Calculated properties

compound; functional; remark; result
the gas-phase ion-pair formation e⁻ + W(N2) → W⁻ + N2⁺ + e⁻; r2SCAN-D4//ωB97X-D3(BJ); "not checked against measurements; includes a large, rough spin-orbit shift; a ground state's spin is unsure"; thermochemical threshold energy at 0 K 15.41 eV
W_ad on free-standing ML 2H-MoSe2; dielectric-dependent range-separated hybrid r2SCAN; "the same atoms are lower as another defect; such values missed their lab check"; "transition level above valence band (+2/+1) -0.01 eV; transition level below conduction band (+2/+1) 2.44 eV; transition level relative to the vacuum level (+2/+1) -5.99 eV; transition level above valence band (+1/0) 0.88 eV; transition level below conduction band (+1/0) 1.56 eV; transition level relative to the vacuum level (+1/0) -5.11 eV"